DFT results

r²SCAN predicts that the Y-Rh-Pd compound Y$_5$RhPd$_4$ (P4/mmm) has a DOS near E$_F$ (about ±0.2 eV) of 0.556 states/eV per atom.
HSE06 predicts that the (110) facet of Mg-Gd compound Mg$_3$Gd (Fm$\bar{3}$m) (slab thickness = 5.1 Å) (remark: not the ground state) has a DOS near E$_F$ (about ±0.2 eV) of 0.711 states/eV per atom, a spin polarization around the Fermi energy of 16.08 % and a largest local spin magnetic moment μ$_{spin}$ of 7.311 μB.
HSE06 predicts that the (100) facet of magnesium nickel phosphide (MgNi$_2$P$_2$) (I4/mmm) (slab thickness = 7.6 Å) has a DOS near E$_F$ (about ±0.2 eV) of 0.321 states/eV per atom.
r²SCAN predicts that the (10-10) surface of Sc3Cu4Si2 (P-62m) (5.5 Å film) has a DOS near E$_F$ (about ±0.2 eV) of 0.707 states/eV per atom.
LDA gives vanadium metal (V) (Im$\bar{3}$m) a DOS near E$_F$ (about ±0.2 eV) of 1.802 states/eV per atom and an avg. Fermi velocity v$_F$ of 3.962 10⁵ m/s.
HSE12s gives the (110) surface of Rb2LaOsO6 (Fm-3m) (12.1 Å film) a DOS near E$_F$ (about ±0.2 eV) of 0.379 states/eV per atom.
HISS gives the (110) facet of Mn-Ga compound Mn$_2$Ga$_3$ (P4/m) (slab thickness = 8.5 Å) (remark: doubtful) a DOS near E$_F$ (about ±0.2 eV) of 0.304 states/eV per atom and a spin polarization around the Fermi energy of -2.94 %.
SG4 gives the (110) facet of Ta-In compound Ta$_3$In (P4/mmm) (slab thickness = 12.1 Å) a DOS near E$_F$ (about ±0.2 eV) of 0.721 states/eV per atom.
r²SCAN+rVV10 gives the (110) facet of Ti-W-Co compound Ti$_4$WCo$_3$ (P4/mmm) (slab thickness = 4.3 Å) a DOS near E$_F$ (about ±0.2 eV) of 0.868 states/eV per atom.
GGA-PBEsol gives the (001) facet of lanthanum platinum arsenide (La$_2$PtAs) (Cmcm) (slab thickness = 8.7 Å) a DOS near E$_F$ (about ±0.2 eV) of 0.619 states/eV per atom.
HSE06 gives a (100)-cut slab of titanium niobium carbide (Ti$_2$NbC) (ca. 10 Å thick, in the ordered crystal's own setting) a DOS near E$_F$ (about ±0.2 eV) of 0.713 states/eV per atom.
HSE12s predicts that CrNbCN(11$\bar{2}$0) surface (R3m) (slab thickness = 6.1 Å) (remark: doubtful: the run may have ended in a false, metastable or unconverged electronic or spin state) has a DOS near E$_F$ (about ±0.2 eV) of 0.215 states/eV per atom, a spin polarization around the Fermi energy of 0.85 % and a largest local spin magnetic moment μ$_{spin}$ of 2.427 μB.